compound & space group & system & functional & remark & result \\
\hline
Mg5Ni & P4/mmm & - & PET-MAD-S 1.6 (machine-learned potential) & - & atomic volume 19.5 Å³/atom \\
Rh5Y4Sr(110) slab & P4/mmm, No. 123 & film 7.2 angstroms in thickness & HSE06 hybrid DFT & doubtful & density of states within about 0.2 eV of the Fermi energy 0.559 states/eV per atom \\
SnCs2Br4I2 & I4/mmm, No. 139 & - & PET-OMat-S+D3(BJ) (machine-learned potential) & - & bulk elastic modulus 12 GPa \\
NiIrScMg(110) slab & F-43m, No. 216 & film 11.0 angstroms in thickness & r²SCAN+rVV10 & - & density of states within about 0.2 eV of the Fermi energy 0.476 states/eV per atom \\
AlZn2Mg2(100) slab & P4/mbm, No. 127 & film 6.6 angstroms in thickness & r2SCAN meta-GGA & - & work function 3.73 eV \\
LaNbPO & P4/nmm & (100) surface, 10.0 Å film & r2SCAN meta-GGA & - & calculated E_gap 0.00 eV \\
Au2Ho(100) slab & I4/mmm, No. 139 & film 3.7 angstroms in thickness & PBEsol+SOC & - & maximum local spin moment 3.343 Bohr magnetons; largest magnitude of the atomic orbital moment μ_L 3.733 Bohr magnetons \\
Ni3CoB4 & Cm, No. 8 & - & MACE-MPA-0 (machine-learned potential) & - & bulk elastic modulus 258 GPa \\